| Formula | Space group | System | Theory | Volume [Å³/atom] |
|---|---|---|---|---|
| Cd2Hg3ZnSe6 | Cm, no. 8 | at p = 4 GPa | PET-OMat-S (machine-learned potential) | 27.1 |